At the DFT-PBE level, a neutral zinc monovacancy (site 4 of 4) in ordered Mg0.25Cd0.25Zn0.5O [P3m1] (supercell size: 48 atoms) (remark: doubtful: the moment doesn't fit the electron count, so bands are partly filled on this k-mesh) shows a net spin magnetisation per cell of 1.546 Bohr magnetons and a max. atomic spin moment ms of 0.307 Bohr magnetons.
According to DFT (LDA), a neutral gallium monovacancy (site 2 of 3) in ordered In0.25Ga0.75Te0.5S0.5 [P3m1] (supercell size: 32 atoms) (remark: doubtful) has a net spin magnetisation per cell of 0.000 Bohr magnetons and a max. atomic spin moment ms of 0.000 Bohr magnetons.
According to vdW-DF-cx, tungsten-site antimony in a sheet of WSeTe (site fraction 1/12) (remark: doubtful) has a net spin magnetisation per cell of 0.999 Bohr magnetons.
At the DFT-PBE level, a neutral iridium self-interstitial in Rb2IrF6 [P-3m1] (supercell size: 27 atoms) shows a net spin magnetisation per cell of 3.984 Bohr magnetons and a max. atomic spin moment ms of 0.762 Bohr magnetons.
According to DFT-PBE, a neutral Bi vacancy (site 1 of 2) in Na2AgBi3S6 [P-1] (24-atom cell) (remark: doubtful) has a net spin magnetisation per cell of 0.336 Bohr magnetons and a max. atomic spin moment ms of 0.063 Bohr magnetons.
According to RPBE, potassium-site barium in KCl [Pm-3m] (site fraction 1/16) has a net spin magnetisation per cell of 0.994 Bohr magnetons and a max. atomic spin moment ms of 0.317 Bohr magnetons.
According to PBE+D3(BJ), a neutral phosphorus monovacancy in ordered Cd0.5Zn0.5PS3 [C2] (supercell size: 30 atoms) has a net spin magnetisation per cell of 1 Bohr magnetons and a max. atomic spin moment ms of 0.360 Bohr magnetons.
At the DFT-PBE level, a neutral Sb vacancy in PbSb2O6 [P-31m] (27-atom cell) (remark: doubtful) shows a net spin magnetisation per cell of 0.333 Bohr magnetons and a max. atomic spin moment ms of 0.041 Bohr magnetons.